Simulation summary

[r2SCAN+rVV10] NbMo3 (space group Fm-3m), (311) surface: γ_surf = 3.65 J m⁻²